Computed values

PET-OMat-S (machine-learned potential) gives Cd3ZnTe2Se2 (Pm) a volume of 31.3 Å³/atom.
PET-MAD-S 1.6 (machine-learned potential) gives Rh2InGe3 (Fmm2) a volume of 16.7 Å³/atom.